Simulation summary

[HSE12s] Nb2IrCo3 (P63/mmc), (10-10) surface, 12.3 Å film (remark: doubtful: the cells may be in different spin or electronic states, so their differences needn't come from the stated change): work function = 4.06 eV
[MACE-MPA-0 (machine-learned potential)] Al2SSe2 (I41md, no. 109), arsenic atom occupying a sulfur lattice site (As_S), 1 in 6: substitution energy = 2.10 eV
[DFT-HSE06] Cs2PoCl2Br4 (I4/mmm, no. 139), sulfur atom occupying a bromine lattice site (S_Br), 1 in 16: calculated widest gap near the Fermi level = 1.803 eV, calculated gap between filled and empty levels = 1.526 eV, net spin moment of the cell = 1 μB, largest spin moment on one atom = 0.710 μB
[DFT-HSE06] KHBr2 (P63/mmc, no. 194), (11-20) surface, 7.7 Å film: distance between the film's outermost nuclei = 5.103 Å, shortest distance between two atoms = 1.688 Å
[DFT (LDA)] RhPt3 (P4/mmm, no. 123) (remark: doubtful: it includes the strain energy of another functional's geometry): energy of formation = 0.01 eV/atom
[DFT-HSE06] YbIn3 (Pm-3m) (remark: doubtful: it includes the strain energy of another functional's geometry): energy of formation = -0.36 eV/atom
[DFT (LDA)] ordered Ga2S1.5Te1.5 (Cm, no. 8), 2D sheet, 1 layer: density of states within about 0.2 eV of the Fermi level = 0.143 states/eV per atom
[DFT-r2SCAN] Ba3InSe4Cl (I4/mcm), neutral Li interstitial, 36-atom cell: calculated widest gap near the Fermi level = 1.858 eV, calculated gap between filled and empty levels = 0.489 eV
[BLYP] Ta2Au (Fmmm, no. 69), zirconium atom occupying a tantalum lattice site (Zr_Ta), 12.5% Zr: density of states within about 0.4 eV of the Fermi level = 0.747 states/eV per atom
[DFT-PBEsol] SrMg2H6 (P-31m, no. 162), (11-20) surface, 10.2 Å film (remark: doubtful: the cells may differ in a second way, such as a distortion that only some of them made, so their differences needn't come from the stated change): ionization energy = 5.31 eV
[DFT-r2SCAN] YScAgZn (F-43m, no. 216), magnesium atom occupying a zinc lattice site (Mg_Zn), 1 in 8: density of states within about 0.4 eV of the Fermi level = 0.792 states/eV per atom
[DFT (LDA)] Cs2CaCd2S4 (C2/m, no. 12): calculated widest gap near the Fermi level = 1.669 eV, calculated gap between filled and empty levels = 1.669 eV